First-principles data

formula & system & functional & remark & result \\
\hline
a-InGaZnO₄ model prepared by cooling at 270 K/ps & O atom (bonded to 2 Ga; 2.62 Å from the defect) at interstitial H (charge +1; as a hydroxyl; nearest metals Zn at 2.5 Å, In at 2.8 Å, In at 2.8 Å, Ga at 3.0 Å and In at 3.1 Å) & HSE06 on r2SCAN geometries & such values missed their lab check; a learned potential made the glass & quadrupole coupling C_Q of ¹⁷O 5.00 MHz \\
amorphous In-Ga-Zn-O (In:Ga:Zn = 3:1:1) & In atom (neighbours O at 2.12, 2.14, 2.15, 2.22 and 2.34 Å; H at 1.80 Å; nearest metal Zn at 3.10 Å; 1.8 Å from the defect) at interstitial H (charge -1; as H on metal; nearest metals In at 1.8 Å, In at 2.2 Å, Ga at 2.9 Å, In at 3.0 Å and Zn at 3.7 Å) & LAK ΔSCF on r2SCAN geometries & not checked against measurements; a learned potential made the glass; usually not the lowest form at this charge; includes a lasting rearrangement of the glass; without the cell's charged background, about 0.2 eV higher per unit of positive charge & core-level In 3d binding-energy shift (relative to its element's mean in the defect-free film) -0.50 eV \\